Within SevenNet-0 (machine-learned potential), Sr2HfPbO6 (P4/mmm) is found to have a bulk elastic modulus of 131 GPa.
Within rev-vdW-DF2, ordered GeS<sub>0.25</sub>Se<sub>0.75</sub> (Pm, no. 6) is found to have a min. S–1NN distance of 2.436 Å and a longest S–X distance (X = first-shell neighbor) of 2.506 Å.
Co<sub>2</sub>CuAl<sub>3</sub> (C2/m, no. 12) (-3.6% biaxial strain parallel to (001)) was studied in GGA-PBE, where its cell length a equals 10.71 Å, its cell parameter along the b axis equals 2.640 Å, its c equals 5.226 Å, its crystal density equals 5.943 g cm⁻³, its ⟨d<sub>NN</sub>⟩ equals 2.442 Å and its min. Al–1NN distance equals 2.417 Å.
Within LDA, Cd<sub>3</sub>S<sub>2</sub>Te (P3m1, no. 156) is found to have a crystal density of 5.451 g cm⁻³, a ⟨d<sub>NN</sub>⟩ of 2.542 Å, a cell length a of 4.227 Å, a c of 10.41 Å and a ⟨d⟩ from the Cd site to its 4 NNs of 2.600 Å.
A two-dimensional structure of PdTa<sub>2</sub>S<sub>4</sub>Se<sub>2</sub> was studied in GGA-PBEsol, where its electronic density of states near the Fermi level (within about 0.2 eV) equals 0.140 states/eV per atom.
LaYAl<sub>2</sub>O<sub>6</sub> (I-42m, no. 121) (+3% biaxial strain parallel to (100)) was studied in PET-OMAD-S (machine-learned potential), where its strain energy E<sub>s</sub> equals 22.05 meV/atom and its mean biaxial stress (tension positive) equals 10.75 GPa.
Bi3SbTe6 (Cm) (+1% biaxial strain in the (100) plane) was studied in PBE+D3(BJ), where its longest Bi–X distance (X = first-shell neighbor) equals 3.248 Å and its (100) out-of-plane strain equals -1.089 %.
Within LDA, SnGeS2 (Pmn21) (remark: without LO-TO splitting) is found to have a highest-frequency Γ mode without LO–TO splitting of 297 1/cm.
perovskite barium stannate was studied in GGA-PBE, where its cell length a equals 4.181 Å, its crystal density equals 6.907 g cm⁻³ and its ⟨d<sub>NN</sub>⟩ equals 2.264 Å. When BaSnO3 (Pm-3m) is measured, a = 4.112 Å (cubic perovskite) and the density is 7.24 g/cm³ (cubic, 298 K).
ZrSi (P63/mmc) was studied in PET-MAD-S 1.6 (machine-learned potential), where its ΔE relative to Pnma equals 716.7 meV/atom.
2H delafossite silver aluminate (+4.5% biaxial strain parallel to (0001)) was studied in GGA-PBE, where its mean clamped-ion dielectric constant equals 5.601, its zero-frequency electronic refractive index (directional average) equals 2.367 and its birefringence Δn (n<sub>e</sub> − n<sub>o</sub>) equals -0.152.
Within rigid-ion Morse (force field), ordered Ba<sub>0.5</sub>Sr<sub>0.5</sub>Zr<sub>0.5</sub>Ti<sub>0.5</sub>O<sub>3</sub> (Pmm2, no. 25) (ε_[001] = +0.75%, uniaxial) (remark: doubtful) is found to have an average volume per atom of 13.5 Å³ per atom.